amorphous Ta2O5 film surface with an areal OH density of 4.7/nm², reaction O-H* + Hf(NMe2)4 → O-Hf(NMe2)3* + HNMe2 (Hf(NMe2)4 = tetrakis(dimethylamido)hafnium) at a full inhibitor layer of ethanol (bound by EtOH + OH* → C2H5O* + H2O; 4.7 per nm²), less one molecule per cell,, 1.27 nm² surface unit cell, gas-phase pressure of 10 Pa by transition-state theory on r²SCAN+rVV10 (remark: not checked against measurements; an upper limit; one patch of a glass that a learned potential made; the slab has a lower form; with estimated vibrations) → log10 of the fraction of impinging molecules that react at 250 °C 0.0
amorphous SiO2 with 4.1 OH per nm², reaction [C4H12NSi]* + Mo(C6H6)2 → [C4H12NSi]Mo(C6H6)* + C6H6 at a full inhibitor layer of bis(dimethylamino)dimethylsilane (bound by SiMe2(NMe2)2 + H* → SiC4H12N* + C2H7N; 2.1 per nm²), 1.45 nm² cell, gas at 10 Pa by transition-state theory on r²SCAN+rVV10 (remark: not checked against measurements; a structure isn't fully relaxed; from a constrained structure, not a true saddle; one patch of a glass that a learned potential made; the slab has a lower form; with estimated vibrations) → log10 of the fraction of impinging molecules that react at 250 °C -19.7
clean Ru(0001), reaction Hf(NO3)4 → HfN4O11* + O* (in which further bonds part too), 1.01 nm² surface unit cell, gas-phase pressure of 10 Pa by transition-state theory on optB88-vdW//r²SCAN+rVV10 (remark: r2SCAN+rVV10 missed its lab check on sticking probabilities; an upper limit; no saddle was found) → log10 of the fraction of impinging molecules that react at 250 °C 0.0
gas-phase reaction MoOCl4 + Si(NH2)(OSiH3)3 → MoO(NHSi(OSiH3)3)Cl3 + HCl, second reactant: a molecular model of an amino group on oxide; surface modeled: silicon oxynitride by transition-state theory with Eckart tunneling on ωB97M-V//ωB97X-D3(BJ) (remark: not checked against measurements) → log10 of the reaction efficiency k/k_coll at 100 °C in the high-pressure limit -10.1, log10 of the reaction efficiency k/k_coll at 200 °C in the high-pressure limit -9.6, log10 of the reaction efficiency k/k_coll at 300 °C in the high-pressure limit -9.3, log10 of the reaction efficiency k/k_coll at 400 °C in the high-pressure limit -9.0
the gas-phase oxidative addition Pt(acac)2 + NH3 → PtH(acac)2(NH2), acac: acetylacetonate by transition-state theory with Eckart tunneling on ωB97M-V//ωB97X-D3(BJ) (remark: this method missed its lab check on rates; may be far slower at low pressure) → log10 of the reaction efficiency k/k_coll at 100 °C in the high-pressure limit -27.3, log10 of the reaction efficiency k/k_coll at 200 °C in the high-pressure limit -22.4, log10 of the reaction efficiency k/k_coll at 300 °C in the high-pressure limit -19.1, log10 of the reaction efficiency k/k_coll at 400 °C in the high-pressure limit -16.7
clean Mo(110), reaction GaCl3 → Ga* + Cl* + Cl* + Cl* (in which further bonds part too), 1.12 nm² surface unit cell, gas-phase pressure of 10 Pa by transition-state theory on r²SCAN+rVV10 (remark: this method missed its lab check on sticking probabilities; a lower, reacted state exists; an upper limit; no saddle was found) → log10 of the fraction of impinging molecules that react at 250 °C 0.0
the gas-phase addition VOCl3 + SiH4 → V(SiH3)(OH)Cl3 by transition-state theory with Eckart tunneling on ωB97M-V//ωB97X-D3(BJ) (remark: not checked against measurements; may be far slower at low pressure) → log10 of the reaction efficiency k/k_coll at 100 °C in the high-pressure limit -27.2, log10 of the reaction efficiency k/k_coll at 200 °C in the high-pressure limit -22.5, log10 of the reaction efficiency k/k_coll at 300 °C in the high-pressure limit -19.3, log10 of the reaction efficiency k/k_coll at 400 °C in the high-pressure limit -17.0
the gas-phase protolysis WH2Cp2 + HCl → WHCp2Cl + H2 by transition-state theory with Eckart tunneling on ωB97M-V//ωB97X-D3(BJ) (remark: this method missed its lab check on rates) → log10 of the reaction efficiency k/k_coll at 100 °C in the high-pressure limit -19.7, log10 of the reaction efficiency k/k_coll at 200 °C in the high-pressure limit -16.2, log10 of the reaction efficiency k/k_coll at 300 °C in the high-pressure limit -14.0, log10 of the reaction efficiency k/k_coll at 400 °C in the high-pressure limit -12.3
abstraction reaction MoO2Br2 + CH3 → MoO2Br + CH3Br in the gas phase by transition-state theory with Eckart tunneling on ωB97M-V//ωB97X-D3(BJ) (remark: not checked against measurements) → log10 of the reaction efficiency k/k_coll at 100 °C in the high-pressure limit -10.2, log10 of the reaction efficiency k/k_coll at 200 °C in the high-pressure limit -8.9, log10 of the reaction efficiency k/k_coll at 300 °C in the high-pressure limit -8.0, log10 of the reaction efficiency k/k_coll at 400 °C in the high-pressure limit -7.4
gas-phase formation of Hf(CH3)I3 and Al(CH3)2I from HfI4 and Al(CH3)3 via ligand exchange by transition-state theory with Eckart tunneling on ωB97M-V//ωB97X-D3(BJ) (remark: not checked against measurements; a lower saddle may exist; one step's saddle wasn't found in DFT; overstated, as the saddle lies below the reactants) → log10 of the reaction efficiency k/k_coll at 100 °C in the high-pressure limit -5.3, log10 of the reaction efficiency k/k_coll at 200 °C in the high-pressure limit -5.3, log10 of the reaction efficiency k/k_coll at 300 °C in the high-pressure limit -5.2, log10 of the reaction efficiency k/k_coll at 400 °C in the high-pressure limit -5.1
gas-phase reaction WOCl4 + HCOOH → WO(HCOO)Cl3 + HCl by transition-state theory with Eckart tunneling on ωB97M-V//ωB97X-D3(BJ) (remark: this method missed its lab check on rates; overstated, as the saddle lies below the reactants) → log10 of the reaction efficiency k/k_coll at 100 °C in the high-pressure limit -3.2, log10 of the reaction efficiency k/k_coll at 200 °C in the high-pressure limit -3.5, log10 of the reaction efficiency k/k_coll at 300 °C in the high-pressure limit -3.7, log10 of the reaction efficiency k/k_coll at 400 °C in the high-pressure limit -3.8
gas-phase protolysis Pt(acac)2 + HCOOH → Pt(HCOO)(acac) + Hacac, Hacac: acetylacetone (enol), acac: acetylacetonate by transition-state theory with Eckart tunneling on ωB97M-V//ωB97X-D3(BJ) (remark: this method missed its lab check on rates; part of the path wasn't followed, so the barrier may be higher) → log10 of the reaction efficiency k/k_coll at 100 °C in the high-pressure limit -10.3, log10 of the reaction efficiency k/k_coll at 200 °C in the high-pressure limit -9.2, log10 of the reaction efficiency k/k_coll at 300 °C in the high-pressure limit -8.4, log10 of the reaction efficiency k/k_coll at 400 °C in the high-pressure limit -7.9
the gas-phase reaction MoOF4 + Si(NH2)4 → Mo(OSi(NH2)3)(NH2)F4, second reactant: a molecular model of an amino group; surface modeled: silicon nitride by transition-state theory with Eckart tunneling on ωB97M-V//ωB97X-D3(BJ) (ωB97X-V for some structures) (remark: not checked against measurements; part of the path wasn't followed, so the barrier may be higher) → log10 of the reaction efficiency k/k_coll at 100 °C in the high-pressure limit -15.4, log10 of the reaction efficiency k/k_coll at 200 °C in the high-pressure limit -13.3, log10 of the reaction efficiency k/k_coll at 300 °C in the high-pressure limit -12.0, log10 of the reaction efficiency k/k_coll at 400 °C in the high-pressure limit -11.0
gas-phase formation of CuI and SiH2ClI from CuCl and SiH2I2 via ligand exchange by transition-state theory with Eckart tunneling on ωB97M-V//ωB97X-D3(BJ) (remark: not checked against measurements; overstated, as the saddle lies below the reactants) → log10 of the reaction efficiency k/k_coll at 100 °C in the high-pressure limit -0.5, log10 of the reaction efficiency k/k_coll at 200 °C in the high-pressure limit -1.2, log10 of the reaction efficiency k/k_coll at 300 °C in the high-pressure limit -1.7, log10 of the reaction efficiency k/k_coll at 400 °C in the high-pressure limit -2.1
gas-phase ligand exchange Mo((CH3)3CN)2(N(CH3)2)2 + Si2H6 → MoH((CH3)3CN)2(N(CH3)2) + CH3N(CH3)SiH2SiH3 by transition-state theory with Eckart tunneling on ωB97M-V//ωB97X-D3(BJ) (remark: not checked against measurements) → log10 of the reaction efficiency k/k_coll at 100 °C in the high-pressure limit -13.6, log10 of the reaction efficiency k/k_coll at 200 °C in the high-pressure limit -12.3, log10 of the reaction efficiency k/k_coll at 300 °C in the high-pressure limit -11.4, log10 of the reaction efficiency k/k_coll at 400 °C in the high-pressure limit -10.8
gas-phase reaction Mo(MeCp)(CO)(NO) + Si(OH)(NH2)3 → MoH(OSi(NH2)3)(MeCp)(CO)(NO), second reactant: a molecular model of a silanol on nitride; surface modeled: silicon nitride by transition-state theory with Eckart tunneling on ωB97M-V//ωB97X-D3(BJ) (remark: not checked against measurements; overstated, as the saddle lies below the reactants) → log10 of the reaction efficiency k/k_coll at 100 °C in the high-pressure limit -4.8, log10 of the reaction efficiency k/k_coll at 200 °C in the high-pressure limit -5.3, log10 of the reaction efficiency k/k_coll at 300 °C in the high-pressure limit -5.6, log10 of the reaction efficiency k/k_coll at 400 °C in the high-pressure limit -5.8